Computed values

Within DD-PBE0 on HSE06 geometries, a Ta interstitial defect (Ta_i) in β-trisilicon tetranitride (charge +3, spin 1, about S6 symmetry, nucleus: Si with 4 N at 1.69 to 1.78 Å, 2.86 Å from the atom with the most spin, mean of 6 alike) is found to have a N↑ − N↓ in the atom's Voronoi cell of 0.017 electrons.

An O vacancy (V_O) in monoclinic hafnium dioxide (P21/c) (charge -2, spin 1, on the O site with 4 Hf at a mean 2.20 Å, about C1 symmetry, nucleus: Hf with 6 O at 2.05 to 2.29 Å, 3.3 Å from the atom with the most spin) was studied in HSE06 (remark: the ground state is unsure), where its N↑ − N↓ in the atom's Voronoi cell equals 0.292 electrons, its l = 0 projected spin population in the atom's PAW sphere equals 0.001 electrons, its N_p↑ − N_p↓ in the atom's PAW sphere equals 0.004 electrons and its d-projected spin magnetization within the atom's PAW sphere equals 0.204 electrons.

Within r²SCAN on HSE06 geometries, a substitutional Fe impurity at the Si site (Fe_Si) in 4H-carborundum (4H polytype, charge -2, spin 2, on the hexagonal site of Si, about Cs symmetry, nucleus: Si with 4 C at 1.81 to 1.91 Å, 3.08 Å from the atom with the most spin) (remark: sensitive to the k-mesh) is found to have a N↑ − N↓ in the atom's Voronoi cell of 0.014 electrons.

Within PBEsol on HSE06 geometries, a substitutional Fe impurity at the Ti site (Fe_Ti) in anatase (titanium(IV) oxide) (charge -1, spin 5/2, about D2d symmetry, nucleus: Fe with 6 O at 1.98 to 2.04 Å, part of the defect and with the most spin) is found to have a N↑ − N↓ in the atom's Voronoi cell of 3.971 electrons.

Within PBEsol on HSE06 geometries, In at a substitutional site (In_Si) in c-elemental silicon (charge 0, spin 1/2, about Cs symmetry, nucleus: Si with 4 Si at 2.35 to 2.36 Å, 3.72 Å from the atom with the most spin) (remark: the cell is far too small for this state) is found to have a N↑ − N↓ in the atom's Voronoi cell of 0.019 electrons.

A pair made of a Cu interstitial defect and a substitutional Al impurity at the Si site (Cu_i–Al_Si) in quartz (silicon(IV) oxide) (P3221) (charge -1, spin 1/2, about C2 symmetry, nucleus: Cu with 2 O at 2.07 Å and 1 Si at 2.30 Å, part of the defect and with the most spin) was studied in PBEsol on HSE06 geometries (remark: this charge is never the stable one), where its N↑ − N↓ in the atom's Voronoi cell equals 0.328 electrons.

An In vacancy (V_In) in ZB indium monophosphide (charge -1, spin 1, about C2v symmetry, nucleus: In with 4 P at 2.55 to 2.57 Å, 2.56 Å from the atom with the most spin, mean of 6 alike) was studied in DD-PBE0 on HSE06 geometries (remark: a lower, rearranged state exists; the ground state is unsure), where its N↑ − N↓ in the atom's Voronoi cell equals 0.006 electrons.

Cu on Hf's site in HfZrO4 (Pc) (polar orthorhombic phase, Hf and Zr in alternate (001) planes, charge -2, spin 1/2, about C1 symmetry, nucleus: O with 2 Zr at 1.95 to 2.05 Å and 1 Cu at 2.21 Å, 2.21 Å from the atom with the most spin) was studied in r²SCAN on HSE06 geometries, where its N↑ − N↓ in the atom's Voronoi cell equals -0.003 electrons.